NH2/NH-terminated amorphous Si3N4 (4.3 NH2/nm², 4.3 NH/nm²), reaction [C2H3O2]* + Ru(dmpd)2 → dmpd* + [C2H3O2]Ru(dmpd) (Ru(dmpd)2 = bis(2,4-dimethylpentadienyl)ruthenium) at a full inhibitor layer of acetic acid (bound by AcOH + NH2* → C2H3O2* + NH3; 4.3 per nm²), less one molecule per cell,, 10 Pa gas pressure, 1.16 nm² cell; transition-state theory on optB88-vdW//r²SCAN+rVV10 (remark: not checked against measurements; from a constrained structure, not a true saddle; its edge-sharing tetrahedra may be unusually reactive; one patch of a glass that a learned potential made; the final products' energy is unknown; the slab has a lower form; with estimated vibrations); log10 of the net rate per site in s⁻¹, ignoring competing reactions (150 °C): -43.1; log10 of the net rate per site in s⁻¹, ignoring competing reactions (250 °C): -35.3; log10 of the net rate per site in s⁻¹, ignoring competing reactions (350 °C): -29.9
amorphous TiO2 with 4.1 OH per nm², reaction O-H* + Ti(NMe2)4 → O-Ti(NMe2)3* + HNMe2 (Ti(NMe2)4 = tetrakis(dimethylamido)titanium) at a full inhibitor layer of (dimethylamino)trimethylsilane (bound by SiMe3(NMe2) + H* → SiC3H9* + C2H7N; 3.4 per nm²), less one molecule per cell,, 1.46 nm² cell, gas at 10 Pa; transition-state theory on rev-vdW-DF2//r²SCAN+rVV10 (remark: not checked against measurements; one patch of a glass that a learned potential made; with estimated vibrations); log10 of the net rate per site in s⁻¹, ignoring competing reactions (150 °C): 4.0; log10 of the net rate per site in s⁻¹, ignoring competing reactions (250 °C): 2.7; log10 of the net rate per site in s⁻¹, ignoring competing reactions (350 °C): 1.6
a-SiO2 (4.1 OH/nm²), reaction O-H* + Hf(NEtMe)4 → O-Hf(NEtMe)3* + HNEtMe (Hf(NEtMe)4 = tetrakis(ethylmethylamido)hafnium) at a full inhibitor layer of (dimethylamino)trimethylsilane (bound by SiMe3(NMe2) + H* → SiC3H9* + C2H7N; 2.8 per nm²), less one molecule per cell,, 10 Pa gas pressure, 1.45 nm² cell; transition-state theory on rev-vdW-DF2//r²SCAN+rVV10 (remark: not checked against measurements; from a constrained structure, not a true saddle; one patch of a glass that a learned potential made; the slab has a lower form; with estimated vibrations); log10 of the net rate per site in s⁻¹, ignoring competing reactions (150 °C): -6.0; log10 of the net rate per site in s⁻¹, ignoring competing reactions (250 °C): -6.3; log10 of the net rate per site in s⁻¹, ignoring competing reactions (350 °C): -6.6
a-Al2O3 (7.2 OH/nm²), reaction Mo(MeCp)(CO)2(NO) → Mo(MeCp)(CO)(NO)* + CO (Mo(MeCp)(CO)2(NO) = dicarbonyl(methylcyclopentadienyl)(nitrosyl)molybdenum) at a full inhibitor layer of (dimethylamino)trimethylsilane (bound by SiMe3(NMe2) + H* → SiC3H9* + C2H7N; 2.7 per nm²), less one molecule per cell,, 10 Pa gas pressure, 1.11 nm² cell; transition-state theory on ωB97M-V//r²SCAN+rVV10 (remark: not checked against measurements; from a constrained structure, not a true saddle; one patch of a glass that a learned potential made; the slab has a lower form; the true top may be higher; with estimated vibrations); log10 of the net rate per site in s⁻¹, ignoring competing reactions (150 °C): 0.6; log10 of the net rate per site in s⁻¹, ignoring competing reactions (250 °C): -0.1; log10 of the net rate per site in s⁻¹, ignoring competing reactions (350 °C): -0.5
bare W(110), reaction HfCpCl3 → Hf(C5H5)Cl2* + Cl* (HfCpCl3 = trichloro(cyclopentadienyl)hafnium) at a full inhibitor layer of acetylacetone (enol) (bound by Hacac → C5H7O2* + ½ H2; 2.7 per nm²), less one molecule per cell,, 1.48 nm² cell, gas at 10 Pa; transition-state theory on rev-vdW-DF2//r²SCAN+rVV10 (remark: not checked against measurements; the product can fall back, so it assumes a further step that takes 1 s; with estimated vibrations); log10 of the net rate per site in s⁻¹, ignoring competing reactions (150 °C): -2.1; log10 of the net rate per site in s⁻¹, ignoring competing reactions (250 °C): -1.7; log10 of the net rate per site in s⁻¹, ignoring competing reactions (350 °C): -1.4
clean TiN (100) facet, reaction RuO4 → RuO3* + O* at a full inhibitor layer of acetylacetone (enol) (bound by Hacac → C5H7O2* + ½ H2; 3.4 per nm²), 10 Pa gas pressure, 1.78 nm² cell; transition-state theory on rev-vdW-DF2//r²SCAN+rVV10 (remark: not checked against measurements; each molecule is taken to wait as the bound ion; from a constrained structure, not a true saddle; its electronic state is in doubt; the adsorbed precursor is ionized, so this holds only at about one per cell; the rate leaves out the wait in a deeper state, so may be far too fast; the top may be a constrained point on the way into the layer; with estimated vibrations); log10 of the net rate per site in s⁻¹, ignoring competing reactions (150 °C): -1.5; log10 of the net rate per site in s⁻¹, ignoring competing reactions (250 °C): 1.0; log10 of the net rate per site in s⁻¹, ignoring competing reactions (350 °C): 1.8
bare Ru(0001), reaction MoO2Cl2 → MoO2Cl* + Cl* at a full inhibitor layer of trimethoxy(propyl)silane (bound by Si(nPr)(OMe)3 → SiC6H15O3* + ½ H2; 1.9 per nm²), less one molecule per cell,, 1.57 nm² cell, gas at 10 Pa; transition-state theory on rev-vdW-DF2//r²SCAN+rVV10 (remark: not checked against measurements; an upper limit; with estimated vibrations); log10 of the net rate per site in s⁻¹, ignoring competing reactions (250 °C): 4.2; log10 of the net rate per site in s⁻¹, ignoring competing reactions (400 °C): 4.2; log10 of the net rate per site in s⁻¹, ignoring competing reactions (550 °C): 4.1
bare copper(111), reaction HfCp(NMe2)3 → C11H22HfN3* + H* (by C-H scission; HfCp(NMe2)3 = (cyclopentadienyl)tris(dimethylamido)hafnium) at a full inhibitor layer of 1-hexyne (bound by BuCCH → C6H9* + ½ H2; 6.1 per nm²), less one molecule per cell,, 10 Pa gas pressure, 1.48 nm² cell; transition-state theory on rev-vdW-DF2//r²SCAN+rVV10 (remark: not checked against measurements; a surface atom is drawn up, over an unknown barrier; from a constrained structure, not a true saddle; the final products' energy is unknown; with estimated vibrations); log10 of the net rate per site in s⁻¹, ignoring competing reactions (150 °C): -34.0; log10 of the net rate per site in s⁻¹, ignoring competing reactions (250 °C): -28.0; log10 of the net rate per site in s⁻¹, ignoring competing reactions (350 °C): -23.9
a-HfO2 (6.7 OH/nm²), reaction O-[C4H12NSi]* + Hf(MeCp)2Me2 → O-Hf(MeCp)2Me* + [C4H12NSi]Me (Hf(MeCp)2Me2 = dimethylbis(methylcyclopentadienyl)hafnium) at a full inhibitor layer of bis(dimethylamino)dimethylsilane (bound by SiMe2(NMe2)2 + H* → SiC4H12N* + C2H7N; 1.7 per nm²), less one molecule per cell,, 10 Pa gas pressure, 1.19 nm² cell; transition-state theory on ωB97M-V//r²SCAN+rVV10 (remark: not checked against measurements; an unconfirmed saddle; one patch of a glass that a learned potential made; other bonds change too; with estimated vibrations); log10 of the net rate per site in s⁻¹, ignoring competing reactions (150 °C): -23.2; log10 of the net rate per site in s⁻¹, ignoring competing reactions (250 °C): -18.0; log10 of the net rate per site in s⁻¹, ignoring competing reactions (350 °C): -15.6
bare molybdenum(110), reaction MoO2Cl2 → MoO2Cl* + Cl* at a full inhibitor layer of methanethiol (bound by MeSH → CH3S* + ½ H2; 7.8 per nm²), 10 Pa gas pressure, 1.54 nm² cell; transition-state theory on optB88-vdW//r²SCAN+rVV10 (remark: not checked against measurements; a product has no bond to the surface, and might desorb; an inhibitor lifts off the surface, over an unknown barrier; an unconfirmed saddle; includes a rearrangement of the surface; the adsorbed precursor is ionized, so this holds only at about one per cell; the inhibitors move aside, over an unknown barrier; the product can fall back, so it assumes a further step that takes 1 s; with estimated vibrations); log10 of the net rate per site in s⁻¹, ignoring competing reactions (250 °C): -5.9; log10 of the net rate per site in s⁻¹, ignoring competing reactions (400 °C): -7.7; log10 of the net rate per site in s⁻¹, ignoring competing reactions (550 °C): -8.9
amorphous Ta2O5 with 4.7 OH per nm², reaction [C2H5O]* + HfCl4 → Cl* + [C2H5O]HfCl3 at a full inhibitor layer of ethanol (bound by EtOH + OH* → C2H5O* + H2O; 4.7 per nm²), less one molecule per cell,, 1.27 nm² cell, gas at 10 Pa; transition-state theory on HSE06-D3(BJ)//r²SCAN+rVV10 (remark: not checked against measurements; an upper limit; one patch of a glass that a learned potential made; the slab has a lower form; with estimated vibrations); log10 of the net rate per site in s⁻¹, ignoring competing reactions (150 °C): 4.1; log10 of the net rate per site in s⁻¹, ignoring competing reactions (250 °C): 4.1; log10 of the net rate per site in s⁻¹, ignoring competing reactions (350 °C): 4.1
w-CoO(0001) with a bridging OH density of 5.7 × 10¹⁴ cm⁻² (Co native oxide model), reaction Ru(EtCp)2 → C14H17Ru* + H* (by C-H scission; Ru(EtCp)2 = bis(ethylcyclopentadienyl)ruthenium) at a full inhibitor layer of butanethiol (bound by BuSH + OH* → C4H9S* + H2O; 5.7 per nm²), less one molecule per cell,, 10 Pa gas pressure, 1.40 nm² cell; transition-state theory on r²SCAN+rVV10 (remark: not checked against measurements; from a constrained structure, not a true saddle; the final products' energy is unknown; with estimated vibrations); log10 of the net rate per site in s⁻¹, ignoring competing reactions (150 °C): -31.3; log10 of the net rate per site in s⁻¹, ignoring competing reactions (250 °C): -25.5; log10 of the net rate per site in s⁻¹, ignoring competing reactions (350 °C): -21.6
hydroxylated m-ZrO2(-111) surface (4.5 bridging OH/nm²), reaction O-H* + Ru(tmm)(CO)3 → O-Ru(CO)3(tmm·H)* (Ru(tmm)(CO)3 = tricarbonyl(trimethylenemethane)ruthenium) at a full inhibitor layer of trimethoxy(propyl)silane (bound by Si(nPr)(OMe)3 + H* → SiC5H13O2* + CH4O; 2.3 per nm²), less one molecule per cell,, 10 Pa gas pressure, 1.33 nm² cell; transition-state theory on rev-vdW-DF2//r²SCAN+rVV10 (remark: not checked against measurements; from a constrained structure, not a true saddle; the product can fall back, so it assumes a further step that takes 1 s; the true top may be higher; with estimated vibrations); log10 of the net rate per site in s⁻¹, ignoring competing reactions (150 °C): -12.5; log10 of the net rate per site in s⁻¹, ignoring competing reactions (250 °C): -12.7; log10 of the net rate per site in s⁻¹, ignoring competing reactions (350 °C): -12.8